First-principles data

The reaction Sn-O-H* + GaMe3 → Sn-O-GaMe2* + CH4 (next cycle's ligand exchange; following O-H* + SnCl4 → O-SnCl3* + HCl and then O-SnCl3* + H2O → O-SnCl2(OH)* + HCl and then O-SnCl2(OH)* + H2O → O-SnCl(OH)2* + HCl and then O-SnCl(OH)2* + H2O → O-Sn(OH)3* + HCl; the grafted Sn is bonded to one O and one OH of the surface) on α-cristobalite SiO₂(101) at a hydroxyl coverage of 4.9 nm⁻² (one OH per silanol Si) (slab area 1.63 nm² per cell) was studied in r2SCAN+rVV10 (remark: the starting surface has a lower form), where its ZPE(TS) − ZPE(adsorbed reactants) equals -0.09 eV, its zero-point energy of the transition state relative to that of the isolated reactants equals -0.06 eV, its ZPE correction to E_ads (before reaction) equals 0.04 eV and its ZPE correction to the reaction energy from separated reactants to separated products equals 0.02 eV.